[transition-state theory on r²SCAN+rVV10] amorphous HfO₂ surface with an OH density of 6.7 nm⁻², tetrakis(dimethylamido)hafnium adsorbed on a full inhibitor layer of butyl(dimethylamino)dimethylsilane (bound by SiMe2(nBu)(NMe2) + H* → SiC6H15* + C2H7N; 2.5 per nm²), surface cell area 1.19 nm², p = 10 Pa (remark: not checked against measurements; one patch of a glass that a learned potential made; with estimated vibrations): log10 θ_mol,eq (fractional, non-reactive) at 250 °C = -9.0
[optB88-vdW//r²SCAN+rVV10] Ru (0001), bare, reaction [C6H6N]* + HfCp2Me2 → Me* + [C6H6N]Hf(C5H5)2Me* (HfCp2Me2 = bis(cyclopentadienyl)dimethylhafnium) at a full inhibitor layer of aniline (bound by aniline → C6H6N* + ½ H2; 1.9 per nm²), less one molecule per cell,, lateral cell area: 1.57 nm² (remark: not checked against measurements): adsorbed-product state energy with respect to the isolated reactants = -1.62 eV
[transition-state theory on optB88-vdW//r²SCAN+rVV10] H/O/TiN(111) with a full O layer on the next-layer N sites and an H:O ratio of 1:3, H sitting on O, reaction O-H* + Hf(MeCp)2Me(OMe) → O-Hf(MeCp)2Me* + MeOH (Hf(MeCp)2Me(OMe) = methoxo(methyl)bis(methylcyclopentadienyl)hafnium), surface cell area 1.62 nm², p = 10 Pa (remark: r2SCAN+rVV10 missed its lab check on sticking probabilities; the saddle may be that of another motion; with estimated vibrations): log10 of the forward rate constant from the adsorbed state (s⁻¹) at 250 °C = -5.1
[r²SCAN+rVV10] Cu (111), bare, H2O adsorbed on a full inhibitor layer of octylphosphonic acid (bound by OctPO3H2 → PC8H18O3* + ½ H2; 5.4 per nm²), lateral cell area: 1.48 nm² (remark: includes a rearrangement of the surface): change in the surface-normal dipole moment per cell on adsorption, positive if its positive end is on the vacuum side = 0.09 e Å, adsorption-induced change in work function, ΔW = -0.11 eV, ZPE correction to the adsorption energy = 0.14 eV, molar entropy of adsorption (harmonic) at 250 °C and 1 bar = -162 J/(mol K)
[HSE06-D3(BJ)//r²SCAN+rVV10] amorphous SiO₂ surface with an OH density of 4.1 nm⁻², reaction O-H* + Ni(dmap)2 → O-Ni(dmap)* + Hdmap (Ni(dmap)2 = bis(1-dimethylamino-2-propoxo)nickel), lateral cell area: 1.45 nm² (remark: r2SCAN+rVV10 missed its lab check on barriers; a spin crossing wasn't calculated; a structure isn't fully relaxed; an unconfirmed saddle; its electronic state is in doubt; one patch of a glass that a learned potential made; the path was followed in a higher electronic state; the slab has a lower form): E_a from the adsorbed state = 0.25 eV, apparent activation energy relative to the separated reactants = -1.81 eV
[transition-state theory on optB88-vdW//r²SCAN+rVV10] W (110), bare, reaction HfCp(NMe2)3 → C11H22HfN3* + H* (by C-H scission; HfCp(NMe2)3 = (cyclopentadienyl)tris(dimethylamido)hafnium) at a full inhibitor layer of (dimethylamino)dimethyl(octyl)silane (bound by SiMe2(nOct)(NMe2) → SiC11H26N* + CH3*; 1.3 per nm²), less one molecule per cell,, surface cell area 1.48 nm², p = 10 Pa (remark: not checked against measurements; assumes that the H is carried off; the inhibitors move aside, over an unknown barrier; with estimated vibrations): log10 of the net rate per site in s⁻¹ at 150 °C, ignoring competing reactions = 3.9, log10 of the net rate per site in s⁻¹ at 250 °C, ignoring competing reactions = 4.0, log10 of the net rate per site in s⁻¹ at 350 °C, ignoring competing reactions = 3.0